DFT results

When an O atom (bonded to 3 Zn; 3.77 Å from the defect) at an O vacancy (charge 0; the missing O was bonded to 1 Ga and 3 Zn; nearest metals Ga at 1.6 Å, Zn at 1.6 Å, Zn at 2.1 Å, Zn at 2.4 Å and Ga at 3.4 Å) in amorphous oxide with a metal composition of In:Ga:Zn = 1:3:6 is calculated with HSE06 on r2SCAN geometries (remark: such values missed their lab check; a learned potential made the glass), the NQCC C_Q for ¹⁷O is 2.49 MHz.
We ran HSE06 on r2SCAN geometries on an O atom (bonded to 1 In, 1 Ga and 1 Zn at 1.87 to 2.13 Å) in amorphous oxide with a metal composition of In:Ga:Zn = 1:3:2 (defect-free, quenched sample 8) (remark: such values missed their lab check; a learned potential made the glass) and found that its NQCC C_Q for ¹⁷O is 4.27 MHz.
We ran r2SCAN on an O atom (bonded to 3 Ga; 3.08 Å from the defect) at an O vacancy holding two H (charge 0; as two H on metals; the missing O was bonded to 3 Ga; nearest metals Ga at 1.9 Å, Ga at 1.9 Å, Ga at 2.1 Å, Ga at 3.1 Å and Ga at 3.6 Å) in amorphous In-Ga oxide (In:Ga = 1:5) (remark: such values missed their lab check; a learned potential made the glass) and found that its NQCC C_Q for ¹⁷O is 2.99 MHz and its EFG asymmetry parameter η is 0.34.
We ran LAK on r2SCAN geometries on an O atom (bonded to 1 In and 3 Zn; 3.08 Å from the defect) at interstitial H (charge -1; as H on metal; nearest metals Zn at 1.8 Å, In at 1.9 Å, In at 2.3 Å, Zn at 2.8 Å and Zn at 3.2 Å) in amorphous In-Zn-O with In:Zn = 1:2 (remark: such values missed their lab check; a learned potential made the glass; usually not the lowest form at this charge; includes a lasting rearrangement of the glass) and found that its NQCC C_Q for ¹⁷O is -1.62 MHz.
We ran HSE06 on r2SCAN geometries on an O atom (bonded to 1 Ga and 3 Zn; 3.75 Å from the defect) at interstitial H (charge -1; as a hydroxyl; nearest metals Zn at 2.4 Å, Ga at 2.4 Å, Zn at 2.4 Å, Zn at 2.6 Å and Ga at 3.2 Å) in amorphous Ga-Zn oxide (Ga:Zn = 1:1) (remark: such values missed their lab check; a learned potential made the glass; metals trap two of the electrons; includes a lasting rearrangement of the glass; the sign means little, as η is near 1) and found that its NQCC C_Q for ¹⁷O is 1.80 MHz.
We ran LAK on r2SCAN geometries on an O atom (bonded to 1 In and 2 Zn; 2.84 Å from the defect) at interstitial H (charge +1; as a hydroxyl; nearest metals Ga at 2.4 Å, Zn at 2.6 Å, In at 2.7 Å, Ga at 3.2 Å and Zn at 3.3 Å) in low-density a-InGaZnO₄ (ρ = 4.75 g/cm³) (remark: such values missed their lab check; a learned potential made the glass; includes a lasting rearrangement of the glass) and found that its NQCC C_Q for ¹⁷O is 3.57 MHz.
When an O atom (bonded to 3 In and 1 Zn at 1.96 to 2.24 Å) in amorphous oxide with a metal composition of In:Ga:Zn = 3:2:1 (defect-free, quenched sample 6) is calculated with HSE06 on r2SCAN geometries (remark: such values missed their lab check; a learned potential made the glass), the NQCC C_Q for ¹⁷O is -2.20 MHz.
We ran HSE06 on r2SCAN geometries on an O atom (bonded to 2 In and 2 Zn; 2.74 Å from the defect) at an O vacancy with one H 2.5 Å away (charge -1; as H on metal; the missing O was bonded to 3 In; the metals nearest to the vacant site are In at 1.9 Å, In at 2.2 Å, In at 2.4 Å, In at 2.5 Å and Ga at 3.6 Å) in amorphous oxide with a metal composition of In:Ga:Zn = 5:1:6 (remark: such values missed their lab check; a learned potential made the glass; it may ionize in a larger cell; metals trap two of the electrons, and in HSE06 such forms are almost never as stable as charge +1; includes a lasting rearrangement of the glass) and found that its NQCC C_Q for ¹⁷O is 1.22 MHz.